Calculated properties

With r²SCAN, we obtain for PdO2 in P63mc a calculated least direct gap of 1.79 eV. With r²SCAN, we obtain for interstitial H in Nb5Ge3B in P63/mcm a binding energy of one added H atom of -0.82 eV, a volume that one added H atom takes up of 3.4 Å³ and a change of the cell's net moment with one H atom added of 0.00 μB. With r²SCAN+U, we obtain for monoclinic Fe12Sb2O21 in No. 13 a largest atomic moment of 3.89 μB, a magnetisation of 0.00 T and a lead of parallel spins over the best other order of -238 meV per magnetic atom. With r²SCAN, we obtain for cubic Sc3ZrRh4SbTe3 in No. 215 a shear modulus of 57 GPa and a Young's modulus of 148 GPa. Calculations on rhombohedral Ti5Ta2Si2N10 in No. 166 with r²SCAN yield a formation energy of -1.58 eV/atom. Calculations on NiMoN2 in P-6m2 with r²SCAN yield a density of 6.94 g/cm³, a cohesive energy of 5.12 eV/atom and a states at Fermi level of 0.686 per eV per atom. Calculations on alpha-VTeO4 in No. 14 with r²SCAN+U+rVV10 yield a formation energy of -1.82 eV/atom. With r²SCAN, we obtain for Gd3SiON3H2 in Cmc21 a shear modulus of 53 GPa and a Young's modulus of 137 GPa. With HSE06, we obtain for Li6CdGe3Te2S8 in C2 a calculated least direct gap of 3.10 eV and a calculated band gap with spin-orbit coupling of 3.02 eV. With HSE06+D3, we obtain for monoclinic CsRbLiGaAs2 in No. 12 a formation energy of -0.70 eV/atom. With r²SCAN+rVV10, we obtain for monoclinic Li4Ca3Si2N6 in No. 15 a bulk modulus of 104 GPa. Calculations on orthorhombic CuGa2Al(NH3)Se5 in No. 31 with rev-vdW-DF2 yield a volume of 18.9 Å³/atom. With r²SCAN, we obtain for the (100) surface of TiNb2Co2NiSi3 in P21/c (no spin) a work function of 4.58 eV. With r²SCAN, we obtain for orthorhombic AgPd2GaSe4 in No. 59 a shear modulus of 16 GPa and a Young's modulus of 44 GPa. With r²SCAN, we obtain for the (110) facet of orthorhombic BiReO4 in No. 63 an adsorption energy of whole H2 in r2SCAN of -0.23 eV. With the study of doping limits (r²SCAN+rVV10, against HSE06's band edges), we obtain for NaSbO2 in C2/c a p-type doping limit above the valence-band top of 0.97 eV, a n-type doping limit below the conduction-band bottom of 0.27 eV and a lower doping limit of 0.27 eV. With r²SCAN, we obtain for tetragonal Sc4Zr2Ti3Al19 in No. 123 a volume of 17.1 Å³/atom. With r²SCAN+rVV10, we obtain for orthorhombic CsBe6Si9P15 in No. 63 a formation energy of -0.42 eV/atom. With r²SCAN, we obtain for monoclinic ZnGa5TiN7 in No. 8 a volume of 11.6 Å³/atom. Calculations on monoclinic GeSiTe2Se2 in No. 5 with r²SCAN+rVV10 yield a density of 4.68 g/cm³, an energy above competing phases of 58 meV/atom and a cohesive energy of 3.42 eV/atom. With HSE06, we obtain for orthorhombic MgCd2ZnO4 in No. 74 a magnetic moment of 0.00 μB/atom. Calculations on PrAlO3 in Pm-3m with r²SCAN, with faces that a learned potential relaxed and DFT didn't yield a formation energy of a 5 nm particle, from slabs that a learned potential relaxed and DFT didn't of -3.388 eV per atom. With G0W0 with spin-orbit coupling, we obtain for AgGa(CO3)2 in R-3 a calculated band gap of 5.84 eV. With HSE06, we obtain for cubic KTiO(OH)3 in No. 198 a calculated least direct gap of 6.42 eV, a density of 2.04 g/cm³ and an energy above competing phases of 50 meV/atom.